Computed values

Formula, Symmetry, Case, Theory, Result
KBiTe2, #166, -, HSE06 hybrid DFT, formation energy -0.68 eV per atom
K2NiF4-type calcium orthogermanate, #139, -, HSE06 hybrid DFT, theoretical band gap 5.09 eV
Cs2MnSnCl6, #127, -, r2SCAN+rVV10, mean electron effective mass 0.70 electron masses
Li3Y2Rh9O18, C2/m, temperature: 300, "Boltzmann equation in PET-MAD, on a structure that the potential relaxed and DFT didn't", "mean lattice thermal conductivity at 300 K by the Boltzmann equation in a learned potential 7.18 W/(m K); lattice thermal conductivity in its best direction at 300 K by the Boltzmann equation in a learned potential 10.13 W/(m K); lattice thermal conductivity in its worst direction at 300 K by the Boltzmann equation in a learned potential 2.39 W/(m K); ratio of the best direction's lattice thermal conductivity to the worst's at 300 K by the Boltzmann equation in a learned potential 4.23; mean lattice thermal conductivity with one isotope of each element at 300 K by the Boltzmann equation in a learned potential 7.21 W/(m K); mean width of the phonons, as a share of their frequency, at 300 K by the Boltzmann equation in a learned potential 2.5 %"